{"formula": "rhombohedral CoNiAl6", "sg": "R3m", "xc": "PBEsol+DMFT", "calculated band gap [eV]": 0.00}